Calculated properties

- C solute at the bcc W Σ3 (110) twist boundary, interstitial, 1.17 solute atoms per nm²: LAK + Landauer transport (remark: the same calculation in r2SCAN missed its lab check on pure metals' clean boundaries; the functionals differ widely on the added resistance; may not be converged) specific resistance added to the clean boundary's -0.45 fΩ m², specific resistance 1.62 fΩ m², mean electron reflection probability 53.0 %, Landauer conductance per area 0.3280 ×10¹⁵ S/m²
- C at the (3 -4 0)/(2 -11 10) Σ75 asymmetric GB (52.2°) of fcc Ir, lowest arrangement found, 3.61 solute atoms per nm²: PBEsol+SOC + Landauer transport (remark: the same calculation in r2SCAN missed its lab check on pure metals' clean boundaries) specific resistance added to the clean boundary's 0.073 fΩ m², specific resistance 0.685 fΩ m², mean electron reflection probability (incident from the (3 -4 0) grain) 57.3 %, mean electron reflection probability (incident from the (2 -11 10) grain) 56.7 %, Landauer conductance per area 0.8321 ×10¹⁵ S/m²
- S_i in bcc Mo at the asymmetric Σ75 GB (3 -4 0)/(2 -11 10), 52.2°, site ranked 85 of 93 from the most stable by a learned potential, 0.67 solute atoms per nm²: PBEsol + Landauer transport (remark: the same calculation in r2SCAN missed its lab check on pure metals' clean boundaries; the solute changed the boundary's structure) specific resistance added to the clean boundary's 0.099 fΩ m², specific resistance 1.01 fΩ m², mean electron reflection probability (incident from the (3 -4 0) grain) 55.3 %, mean electron reflection probability (incident from the (2 -11 10) grain) 54.7 %, Landauer conductance per area 0.5471 ×10¹⁵ S/m²
- nickel impurity at a Σ13 (320)/[001] symmetric tilt grain boundary in face-centered cubic copper, substituting for Cu, 1.45 solute atoms per nm²: PBEsol + Landauer transport (remark: the same calculation in r2SCAN missed its lab check on pure metals' clean boundaries; the solute hardly binds there; the solute's site lies off the boundary plane; may not be converged) specific resistance added to the clean boundary's 0.022 fΩ m², specific resistance 0.138 fΩ m², mean electron reflection probability 13.9 %, Landauer conductance per area 1.004 ×10¹⁵ S/m²